TlHCl2 in P21/m / r2SCAN+rVV10 (remark: doubtful: it relaxed to a cell whose proportions differ from the given one's by over 8%; without LO-TO splitting) / top optical phonon 2340 cm-1
Gd2Cu2In in No. 127 / MACE-MPA-0 (machine-learned potential) (remark: without LO-TO splitting) / top optical phonon 167 cm-1
rock salt yttrium mononitride, -1.6% equibiaxial strain in (110) / hybrid DFT (HSE06) (remark: without LO-TO splitting) / top optical phonon 264 cm-1
Mn2Co4AlGe in No. 166 / DFT (PBEsol) (remark: without LO-TO splitting) / top optical phonon 356 cm-1